DFT results

| crystal | symmetry | case | theory | remark | result |
|---|---|---|---|---|---|
| Sr₂MgAg | No. 99 | - | r²SCAN+SOC | - | DOS within ~0.2 eV of E_F 0.529 states/eV per atom; mean magnitude of the group velocity on the Fermi surface 5.146 10⁵ m/s |
| AuCuCl₆ | No. 148 | - | hybrid DFT (HSE06) | doubtful | calculated energy gap 0.61 eV |
| GaAl₅P₆ | No. 115 | under an applied pressure of 2 GPa | PET-OMat-S (machine-learned potential) | - | average volume per atom 20.4 Å3/atom |
| Y₄Ag₃AuTe₂ | No. 44 | - | MACE-MPA-0 (machine-learned potential) | - | average volume per atom 26.9 Å3/atom |
| Ag3SeO4F | P-43m | - | DFT-PBEsol | - | average volume per atom 14.4 Å3/atom |
| ZrCoNiSi₂ | No. 119 | uniaxially strained by -2% along [001] | OFR2 | - | net spin moment 0.21 Bohr magnetons per atom |
| Ag3NiAl4 | P4/mmm | - | DFT (r2SCAN) | - | lowest optical phonon frequency at Γ (imaginary shown as negative) 44.70 cm⁻¹ |
| Ir₆Zn₃ZrAl₂ | No. 71 | ε_biax = +1.5% in the (100) plane, all other strains zero | PET-OMat-S (machine-learned potential) | without LO-TO splitting | highest optical phonon frequency at Γ 287 cm⁻¹ |
| ordered In₀.₅Ga₀.₅Sb₀.₅As₀.₅ | No. 129 | - | DFT-PBEsol | without LO-TO splitting | highest optical phonon frequency at Γ 167 cm⁻¹ |
| lithium gallium ditelluride (LiGaTe₂) | No. 156 | - | DFT-PBEsol | - | lowest optical phonon frequency at Γ (imaginary shown as negative) 31.89 cm⁻¹ |
| RbCdIrCl₆ | No. 149 | - | HISS | doubtful | hole conductivity effective mass (directional harmonic mean) 2.782 m₀ |
| platinum dialuminide (PtAl₂) | No. 58 | at the lattice parameters of PtSi₂ | OFR2 | - | DOS within ~0.2 eV of E_F 0.386 states/eV per atom |